Compound & Space group & Method & Remark & Result \\
\hline
CaSn(BO3)2 & R-3 & DFT (r2SCAN) & - & number of 5s electrons per tin atom in filled states 0.6; centroid of the occupied Sn 5s PDOS (E_VBM = 0) -7.08 eV; number of 5p electrons per tin atom in filled states 0.9; centroid of the occupied Sn 5p PDOS (E_VBM = 0) -4.60 eV; number of 2p electrons per boron atom in filled states 1.0; centroid of the occupied B 2p PDOS (E_VBM = 0) -4.17 eV \\
Ba2MgAl & Imm2 & DFT (r2SCAN) & metallic, and in good metals electrons carry most of the heat & B/G ratio 1.72; longitudinal speed of sound 3.13 km s⁻¹; speed of sound (transverse waves) 1.79 km s⁻¹; mean acoustic wave velocity 1.99 km s⁻¹; Debye temperature 177 K; minimum lattice contribution to the thermal conductivity 0.33 W/mK \\